Computed values

gas-phase reaction V(NEt2)4 → VH(NEt2)3 + EtN=CHMe by r²SCAN-D4//PBE0-D3(BJ) (remark: not checked against measurements) => heat of reaction at 298 K (ΔH, negative if exothermic) 180.2 kJ mol⁻¹
the aqueous equilibrium [Ba(H2O)9]²⁺ + C2H4O7P2⁴⁻ ⇌ [Ba(C2H4O7P2)(H2O)6]²⁻ + 3 H2O, ligand, in any protonation state: 1-hydroxyethane-1,1-diphosphonate by LC-ωPBE-D3(BJ)/SMD//B3LYP-D4 with no outer waters (remark: the same calculation in ωB97M-V/SMD missed its lab check; the method's mean absolute error on like measurements is 8.8 log units) => log10 of the stability constant at 25 °C 18.1
methylated amorphous SiO2 with 2.8 × 10¹⁴ Si-CH3/cm² and 1.4 × 10¹⁴ OH/cm² (SiOCH model), 1-hexyne adsorbed, in-plane cell area 1.45 nm² by rev-vdW-DF2//r²SCAN+rVV10 (remark: not checked against measurements; one patch of a glass that a learned potential made; the slab may have a lower form) => non-dissociative adsorption energy (negative if bound) -0.73 eV
H abstraction from Rh(acac)3* by the Rh(211) surface to form Rh(CH3C(O)CHC(CH2)O)(acac)2* and H*, acac: acetylacetonate by harmonic transition-state theory on optB88-vdW//rev-vdW-DF2 (remark: the same calculation in rev-vdW-DF2 missed its lab check on barriers) => log10 kf(200 °C) in s⁻¹ 7.0, log10 kf(300 °C) in s⁻¹ 7.8, log10 kf(400 °C) in s⁻¹ 8.3, 300 °C reverse rate constant per site at unit coverages, log10(k/s⁻¹) -7.6, log10 of the reactive uptake coefficient per gas-surface collision at T = 300 °C 0.0
amorphous Ta2O5 with 4.7×10¹⁴ OH/cm², bis(ethylcyclopentadienyl)ruthenium adsorbed on a full inhibitor layer of butanethiol (bound by BuSH + OH* → C4H9S* + H2O; 3.1 per nm²), surface cell area 1.27 nm², p = 10 Pa by transition-state theory on optB88-vdW//r²SCAN+rVV10 (remark: not checked against measurements; one patch of a glass that a learned potential made; the slab has a lower form; with estimated vibrations) => log10 θ_mol,eq (fractional, non-reactive) at 250 °C -4.9
Si2H6* dissociation to 2 SiH3* on the Co/Si termination of CoSi2(110) by rev-vdW-DF2 (remark: this method missed its lab check; it probably has a faster way to split; no saddle was found on the path; a reactant or product has no intact minimum) => E_max of the proposed path vs. gas-phase reactant -0.28 eV
gaseous Sn(allyl)Cl3, name: (allyl)trichlorotin by binary-encounter-Bethe (BEB) theory on Hartree-Fock orbitals with an ωB97M-V threshold (remark: not checked against measurements) => total electron impact ionisation cross-section at 10 eV 0.0491 Å², total electron impact ionisation cross-section at 12 eV 0.370 Å², total electron impact ionisation cross-section at 15 eV 2.13 Å², total electron impact ionisation cross-section at 20 eV 6.64 Å², total electron impact ionisation cross-section at 30 eV 13.0 Å², total electron impact ionisation cross-section at 50 eV 18.1 Å²
Si(110) surface with each topmost Si atom bonded to one H atom, etch step (*Si)(*SiH)SiF2 + HF(g) + H2O(g) → (*Si)SiF3 + *SiH2 + H2O(g) (HF breaking the Si-Si chain bond, with H2O as the proton's relay; once the site has reacted with 1 HF), A_cell = 1.25 nm² by HSE06-D3(BJ)//r²SCAN+rVV10 with a ωB97M-V cluster correction (remark: r2SCAN+rVV10 missed its lab check on barriers; a lower path may exist) => E_act (adsorbed reactants → TS) 1.58 eV, ETS (relative to separated reactants) 0.84 eV, reverse activation barrier with respect to the adsorbed final state 1.75 eV
SiH2F* → SiHF* + H* on the Si-terminated tetragonal WSi2(112) surface by r²SCAN+rVV10//rev-vdW-DF2 (remark: the same calculation in rev-vdW-DF2 missed its lab check) => forward activation barrier from the adsorbed reactant 0.58 eV
amorphous oxide with a metal composition of In:Ga:Zn = 3:1:2, O atom (neighbours Zn at 2.00 Å (which has 4 O), Zn at 2.00 Å (4 O), Ga at 2.09 Å (5 O), In at 2.16 Å (6 O)), defect-free quenched configuration #1 by DFT (r2SCAN) (remark: not checked against measurements; a learned potential made the glass) => initial-state O 1s core-level binding energy shift relative to the O average in the defect-free film -0.14 eV
gas-phase dissociative electron attachment e⁻ + Ge(iPr)Cl3 → Ge(iPr)Cl2 + Cl⁻ by r²SCAN-D4//ωB97X-D3(BJ) (remark: not checked against measurements) => 0 K thermochemical limit for the reaction 0.36 eV
reaction Ru(chd)(CO)2* → Ru(CO)2* + chd* on Ru/Si-terminated CsCl-type RuSi(110), chd: 1,3-cyclohexadiene by r²SCAN+rVV10//rev-vdW-DF2 (remark: the same calculation in rev-vdW-DF2 missed its lab check) => forward activation barrier from the adsorbed reactant 1.46 eV
pair of neutral Zr and In atoms in vacuum, lowest state found, E(AB) − E(A) − E(B) by scalar-relativistic CCSD(T) (remark: not checked against measurements; less sure, as one determinant describes the pair poorly) => interatomic potential energy U(r) at r = 1.8 Å 9.810 eV, interatomic potential energy U(r) at r = 2.6 Å -1.000 eV
surface-bound Mo(NH2)(HF)F2 on (001)-oriented, Mo/N-terminated beta-phase Mo2N by rev-vdW-DF2 (remark: this method missed its lab check; some starts fell apart, so it may be short-lived) => formation energy w.r.t. Mo(s) + HF(g) + NH3(g) + H2(g) -3.52 eV
Ni5Ga3Sn2 (Cmcm, orthorhombic), r2SCAN-optimized geometry with lattice parameters a < c < b by HSE06 + Boltzmann transport with a constant mean free path (remark: the same calculation in r2SCAN missed its lab check; so anisotropic that a polycrystal's value can lie far from the mean) => Hall carrier density at 295 K from the absolute value of the average Hall coefficient 6.20 ×10²² cm⁻³, 295 K Hall mobility per nm of MFP 0.803 cm²/(V s)
BH(PH3)⁻(g) → BH⁻(g) + PH3(g) by ωB97M-V//ωB97X-D3(BJ) (remark: not checked against measurements) => energy of dissociation at 0 K 0.99 eV